Simulation summary

According to r2SCAN, a Zn atom (bonded to 4 O; 3.27 Å from the defect) at interstitial H (charge +1; as a hydroxyl; nearest metals Zn at 2.4 Å, Ga at 2.5 Å, Zn at 2.7 Å, Zn at 3.3 Å and Zn at 3.3 Å) in low-density a-InGaZnO<sub>4</sub> (ρ = 4.75 g/cm³) (remark: not checked against measurements; a learned potential made the glass; includes a lasting rearrangement of the glass; without the cell's charged background, about 0.2 eV higher per unit of positive charge; with the core hole its sign may differ) has a Zn 1s binding energy shift in the initial-state approximation, relative to the Zn mean in the pristine film of -0.66 eV and an initial-state contribution to the Zn 1s binding energy shift, referenced to the same atom with no defect present of 0.22 eV. At the r2SCAN level, a Si dangling bond (backed by three N) with added H near the interface of SiO2 on Si3N4 (within non-crystalline Si<sub>3</sub>N<sub>4</sub>, 6.8 Å from interface no. 1) (remark: one site in one model; a lower structure may be missing; not checked against measurements) shows an energy change on passivation, atoms exchanged with H<sub>2</sub> molecules, Fermi level at midgap of amorphous Si<sub>3</sub>N<sub>4</sub> (negative if exothermic) of -0.32 eV. At the HSE06 on r²SCAN geometries level, an In atom (bonded to 6 O; 2.87 Å from the defect) at interstitial H (charge -1; as a hydroxyl; nearest metals Ga at 2.5 Å, Ga at 2.6 Å, Ga at 2.6 Å, In at 2.9 Å and In at 2.9 Å) in amorphous mixed oxide of indium, gallium and zinc in the atomic proportions 2:3:1 (remark: such values missed their lab check, which had only other elements; a learned potential made the glass; it may ionize in a larger cell; metals trap two of the electrons, and in HSE06 such forms are almost never as stable as charge +1; the sign means little, as η is near 1) shows an indium-115 quadrupolar coupling C_Q of -158 MHz. According to RPBE on rescaled rev-vdW-DF2 geometries, Hf in place of one Si atom in the top plane of the Co/Si-terminated CoSi(100) surface (remark: the same calculation in rev-vdW-DF2 missed its lab check on pure metals) has a segregation energy relative to the equivalent site 4.4 Å below the surface (negative if this site is favored) of -0.86 eV. According to detailed balance with unit sticking on RPBE//rev-vdW-DF2, CH3NCCH2 adsorbed on Ru(10-11) (remark: the same calculation in rev-vdW-DF2 missed its lab check on binding energies) has a log10(k<sub>des</sub>/s⁻¹) at 200 °C of -3.1, a log10(k<sub>des</sub>/s⁻¹) at 300 °C of 0.7 and a log10(k<sub>des</sub>/s⁻¹) at 400 °C of 3.4. At the rev-vdW-DF2//r²SCAN+rVV10 level, the reaction O-H* + Hf(MeCp)2Me(OMe) → O-Hf(MeCp)2(OMe)* + CH4 (first ligand exchange) on hydroxylated α-Al2O3(0001), with 15.3 bridging OH per nm² (1.37 nm² cell) (remark: r2SCAN+rVV10 missed its lab check on barriers) shows a forward reaction barrier from the adsorbed state of 1.77 eV, a ΔE<sub>TS</sub> with reactants at infinite separation as reference of 0.93 eV, a reverse barrier height with respect to the products in their adsorbed state of 2.24 eV and an overall barrier height, largest energy difference between any state and a later, higher one, counting desorption of 1.77 eV. At the rev-vdW-DF2 level, a stack of WS2, MoS2 and WS2 (bottom to top) in AbA BcB AbA stacking (sites lettered from the bottom, anions in capitals, strained to a common lattice) (remark: not checked against measurements) shows a Δz between the facing atomic planes of layers 1 and 2 (bottom layer = 1) of 3.030 Å and a Δz between the facing atomic planes of layers 2 and 3 (bottom layer = 1) of 3.030 Å. According to r²SCAN+rVV10//PBE0-D3(BJ), the gas-phase reaction Al(EtCp)I2 → AlI2 + EtCp (remark: not checked against measurements) has a ΔH_298K of reaction of 300.4 kJ/mol.